Relaxed structures from a DFT study of these cases:
- the reaction Zn* + F* + HCOOH(g) → Zn(HCOO)* + HF(g) at the added Zn atom (originally bonded to 5 F) on ZnF2(110) with one added ZnF2 unit
- the reaction Zn(HCOO)* + F* → ZnF(HCOO)(g) at the added Zn atom (originally bonded to 5 F) on ZnF2(110) with one added ZnF2 unit
- the reaction Zn* + 2 F* → ZnF2(g) at the added Zn atom (originally bonded to 5 F) on ZnF2(110) with one added ZnF2 unit
- the reaction Zn* + 2 F* + HCOOH(g) → ZnF(HCOO)(g) + HF(g) at the added Zn atom (originally bonded to 5 F) on ZnF2(110) with one added ZnF2 unit
- the etch reaction ZnF2(s) + HCOOH(g) → ZnF(HCOO)(g) + HF(g) of bulk ZnF2 (P42/mnm)
- the added Zn atom (originally bonded to 5 F) carrying 1 HCOO (the surface has 1 F fewer) on ZnF2(110) with one added ZnF2 unit

They can include metastable forms and reference structures, such as a clean host or a free molecule. Learned potentials proposed many of the starting structures, and made any amorphous part.

A slab (CF97HO2Zn49), relaxed in r2SCAN+rVV10 with the first 40 atoms held:
150
Lattice="13.2354 0 0 6.6177 12.4841 0 0 0 30" pbc="T T F"
F 0.038 0 6
F 6.654 0 6
F 6.655 3.121 6
F 13.273 3.121 6
F 6.655 6.242 6
F 13.272 6.242 6
F 6.656 9.364 6
F 13.272 9.363 6
F 4.474 1.561 6.997
F 11.092 1.561 6.997
F 4.474 4.682 6.997
F 11.091 4.682 6.997
F 4.474 7.803 6.997
F 11.091 7.803 6.997
F 11.091 10.924 6.997
F 17.709 10.924 6.997
Zn 6.56 1.561 7.133
Zn 13.178 1.561 7.133
Zn 6.56 4.682 7.133
Zn 13.178 4.682 7.133
Zn 6.56 7.803 7.133
Zn 13.178 7.803 7.133
Zn 6.56 10.924 7.133
Zn 13.178 10.924 7.133
F 2.024 1.561 7.246
F 8.642 1.561 7.245
F 8.642 4.682 7.246
F 15.259 4.682 7.246
F 8.642 7.803 7.246
F 15.259 7.803 7.245
F 8.642 10.924 7.246
F 15.259 10.924 7.246
Zn 3.267 0 7.312
Zn 9.885 0 7.311
Zn 3.267 3.121 7.311
Zn 9.884 3.121 7.311
Zn 9.884 6.242 7.312
Zn 16.502 6.242 7.311
Zn 9.884 9.363 7.312
Zn 16.502 9.363 7.311
F 13.076 0.001 8.556
F 6.462 3.122 8.558
F 13.079 3.13 8.551
F 6.462 6.243 8.56
F 13.079 6.249 8.551
F 6.462 9.36 8.56
F 13.082 9.352 8.552
F 13.08 12.478 8.558
F 10.017 0.003 9.262
F 3.398 3.123 9.259
F 10.026 3.149 9.266
F 3.378 6.244 9.265
F 10.03 6.267 9.292
F 10.028 9.331 9.285
F 16.614 9.364 9.265
F 10.031 12.462 9.258
F 1.317 1.558 10.413
F 7.939 1.561 10.421
F 14.554 4.68 10.443
F 7.932 10.923 10.445
F 14.558 10.926 10.431
Zn 3.309 1.558 10.532
Zn 9.924 1.566 10.541
Zn 13.234 3.106 10.541
F 7.939 4.688 10.454
Zn 13.225 6.231 10.525
F 7.939 7.799 10.487
F 14.545 7.8 10.487
Zn 16.542 7.806 10.55
Zn 13.229 9.379 10.529
Zn 6.618 0.01 10.56
Zn 6.623 3.125 10.561
Zn 3.308 4.679 10.553
Zn 9.928 4.706 10.598
Zn 6.615 6.242 10.561
Zn 6.616 9.361 10.559
Zn 9.925 10.904 10.576
Zn 16.543 10.93 10.559
Zn 6.616 12.48 10.559
F 5.297 1.564 10.668
F 11.911 1.559 10.659
F 5.287 4.675 10.656
F 11.931 4.674 10.688
F 5.284 7.801 10.651
Zn 9.927 7.796 10.675
F 11.943 7.805 10.738
F 11.927 10.926 10.678
F 18.52 10.928 10.653
F 3.198 0.029 11.815
F 3.205 3.123 11.845
F 9.827 3.097 11.837
F 9.884 6.211 11.935
F 16.449 6.245 11.852
F 9.847 9.396 11.896
F 16.452 9.36 11.858
F 16.442 12.482 11.858
F 13.423 3.068 12.549
F 0.101 0.016 12.561
F 6.811 0.021 12.561
F 6.758 3.105 12.559
F 6.677 6.219 12.553
F 13.441 6.179 12.561
F 6.665 9.384 12.55
F 13.475 9.428 12.558
Zn 13.336 7.8 13.724
F 11.321 7.858 13.722
F 11.249 10.997 13.719
Zn 3.362 0.027 13.769
Zn 3.361 3.119 13.793
Zn 9.985 3.101 13.789
F 11.275 4.61 13.796
Zn 3.4 6.231 13.788
Zn 16.591 9.363 13.804
Zn 16.551 12.471 13.811
F 11.213 1.544 13.895
F 4.607 1.569 13.871
Zn 13.3 4.594 13.901
F 4.601 4.663 13.894
F 4.573 7.807 13.94
F 8.711 7.813 13.854
Zn 9.895 9.42 13.913
F 17.793 10.935 13.916
Zn 13.292 1.53 14.013
Zn 6.681 1.551 13.998
Zn 6.701 4.666 13.99
Zn 9.965 6.232 13.975
Zn 6.696 7.797 13.976
Zn 6.658 10.926 13.987
Zn 13.247 10.93 13.979
F 8.706 11.04 13.999
F 8.758 1.536 14.141
F 2.144 1.586 14.127
F 8.755 4.604 14.064
F 15.386 4.697 14.126
F 15.347 7.787 14.096
F 15.329 10.873 14.157
F 6.572 3.105 15.132
F 13.253 3.117 15.148
F 6.592 6.234 15.112
F 13.069 9.231 15.141
F 6.597 9.36 15.111
F 13.206 12.455 15.141
O 13.264 6.221 15.167
F 19.785 12.472 15.151
F 10.41 6.539 15.816
F 10.289 9.453 15.826
Zn 11.54 8.106 16.094
C 13.324 6.219 16.442
H 13.842 5.38 16.923
O 12.826 7.107 17.158

A slab (CF97HO2Zn49), relaxed in r2SCAN+rVV10 with the first 40 atoms held:
150
Lattice="13.2354 0 0 6.6177 12.4841 0 0 0 30" pbc="T T F"
F 0.038 0 6
F 6.654 0 6
F 6.655 3.121 6
F 13.273 3.121 6
F 6.655 6.242 6
F 13.272 6.242 6
F 6.656 9.364 6
F 13.272 9.363 6
F 4.474 1.561 6.997
F 11.092 1.561 6.997
F 4.474 4.682 6.997
F 11.091 4.682 6.997
F 4.474 7.803 6.997
F 11.091 7.803 6.997
F 11.091 10.924 6.997
F 17.709 10.924 6.997
Zn 6.56 1.561 7.133
Zn 13.178 1.561 7.133
Zn 6.56 4.682 7.133
Zn 13.178 4.682 7.133
Zn 6.56 7.803 7.133
Zn 13.178 7.803 7.133
Zn 6.56 10.924 7.133
Zn 13.178 10.924 7.133
F 2.024 1.561 7.246
F 8.642 1.561 7.245
F 8.642 4.682 7.246
F 15.259 4.682 7.246
F 8.642 7.803 7.246
F 15.259 7.803 7.245
F 8.642 10.924 7.246
F 15.259 10.924 7.246
Zn 3.267 0 7.312
Zn 9.885 0 7.311
Zn 3.267 3.121 7.311
Zn 9.884 3.121 7.311
Zn 9.884 6.242 7.312
Zn 16.502 6.242 7.311
Zn 9.884 9.363 7.312
Zn 16.502 9.363 7.311
F 13.077 6.254 8.546
F 13.076 9.349 8.542
F 13.083 -0.001 8.557
F 6.465 3.123 8.558
F 13.082 3.13 8.556
F 6.467 6.245 8.561
F 6.466 9.361 8.561
F 13.081 12.479 8.556
F 10.016 0.004 9.261
F 3.395 3.123 9.26
F 10.016 3.147 9.264
F 3.368 6.244 9.266
F 10.026 6.274 9.293
F 10.022 9.333 9.291
F 16.605 9.358 9.266
F 10.011 12.454 9.262
F 1.316 1.559 10.427
F 7.933 1.561 10.433
F 14.553 4.68 10.437
F 14.557 10.933 10.415
Zn 3.306 1.557 10.529
Zn 9.92 1.565 10.54
F 7.934 4.687 10.461
Zn 13.222 6.222 10.511
F 7.937 7.804 10.501
F 14.54 7.801 10.506
Zn 13.223 9.388 10.503
F 7.931 10.916 10.472
Zn 6.612 0.012 10.565
Zn 6.615 3.125 10.561
Zn 13.231 3.107 10.558
Zn 3.306 4.678 10.558
F 5.284 4.678 10.65
Zn 9.923 4.704 10.591
Zn 6.614 6.243 10.563
F 5.281 7.798 10.643
Zn 16.54 7.802 10.556
Zn 6.608 9.36 10.562
Zn 9.92 10.896 10.602
Zn 16.539 10.929 10.554
F 18.517 10.928 10.643
Zn 19.848 12.481 10.559
F 5.292 1.564 10.656
F 11.906 1.561 10.655
F 11.921 4.677 10.671
Zn 9.926 7.806 10.678
F 11.946 7.801 10.748
F 11.92 10.932 10.659
F 3.224 0.033 11.82
F 9.827 3.095 11.832
F 3.205 3.125 11.853
F 9.87 6.216 11.928
F 16.46 6.242 11.859
F 9.893 9.383 11.933
F 16.462 9.364 11.858
F 16.439 12.478 11.856
F 13.433 6.16 12.547
F 13.458 9.474 12.513
F 0.079 0.026 12.556
F 6.784 0.014 12.571
F 6.717 3.101 12.56
F 13.405 3.093 12.562
F 6.667 6.216 12.557
F 6.634 9.372 12.554
Zn 13.385 7.827 13.599
Zn 3.348 0.022 13.772
Zn 3.31 3.128 13.805
Zn 9.981 3.088 13.786
F 11.257 4.611 13.763
Zn 3.381 6.234 13.805
F 11.32 7.828 13.793
Zn 16.625 9.367 13.804
F 11.25 10.988 13.79
Zn 16.538 12.467 13.81
F 11.2 1.534 13.911
F 4.579 1.571 13.898
F 4.561 4.657 13.931
Zn 9.898 6.197 13.947
F 8.717 7.818 13.885
F 17.801 10.947 13.931
F 8.704 11.018 13.909
Zn 6.656 1.545 14.001
Zn 13.275 1.558 14.005
F 8.721 4.568 14.033
Zn 6.667 4.654 13.991
Zn 13.256 4.656 13.97
F 4.579 7.797 13.972
Zn 6.693 7.801 13.982
F 15.36 7.802 14.035
Zn 9.936 9.401 13.988
Zn 6.669 10.936 13.98
Zn 13.257 10.92 14.007
F 8.739 1.53 14.123
F 2.122 1.586 14.124
F 15.328 4.73 14.132
F 15.335 10.865 14.149
F 13.206 0.004 15.14
F 6.556 3.096 15.137
F 13.214 3.144 15.146
F 6.611 6.228 15.109
F 13.179 6.4 15.137
F 13.115 9.177 15.079
F 6.608 9.371 15.113
F 13.212 12.451 15.158
F 10.396 6.348 15.795
Zn 11.847 7.593 15.946
O 10.036 9.639 15.953
C 10.532 9.52 17.094
O 11.428 8.698 17.434
H 10.16 10.185 17.884
